Simulation summary

Crystal; Symmetry; System; Theory; Remark; Result; experiment
NbSe2I2; P-1; -; r2SCAN+rVV10; -; static dielectric constant 7.6; -
KRhO2; R-3m; temperature: 300; Boltzmann equation in PBEsol; -; directionally averaged lattice thermal conductivity κl at 300 K from the phonon BTE with PBEsol force constants 33.43 W/(m K); -
BaPd2Al2; I4/mmm; -; r²SCAN; -; "solar absorptivity of a planar surface 31 %; localised surface plasmon Q factor (−ε1/ε2) for 633 nm light 1.25; reflectance (633 nm) 73 %; daylight transmittance at a film thickness of 10 nm 51 %; reflectance contrast between polarisations at 633 nm 8 points; ratio of the second-largest to the largest principal plasma energy 1"; -
GaTeCl; Pnma; -; r2SCAN+rVV10; -; "ρ_calc 4.30 g/cm3; energy of cohesion 3.14 eV atom⁻¹"; GaTeCl (phase not stated): density = 4.17 g/cm³
BiOBr; Pnma; -; HSE06+D3; -; theoretical Eg 3.64 eV; BiOBr (P4/nmm): band gap = 2.8 eV
Li15SnSb2; P-3m1; -; r²SCAN; -; V/N 17.8 Å³ per atom; -
KNa2AlF6; Fm-3m; -; r2SCAN+rVV10; without LO-TO splitting; maximum zone-center phonon frequency (no LO-TO splitting) 627 cm-1; -
Sc2PCl2; P-3m1; -; GGA-PBEsol; -; "phonon contribution to the resistivity at T = 300 K along the best-conducting axis 16.96 μΩ-cm; ρ_max/ρ_min over crystal directions 137.56; ρph(77 K) from Ziman's resistivity formula 2.74 μΩ-cm; temperature coefficient of the phonon-limited resistivity at 300 K 0.391 % per K; Drude transport lifetime τtr at T = 300 K 16.9 fs; ħω_p (PBEsol) 3.37 eV"; -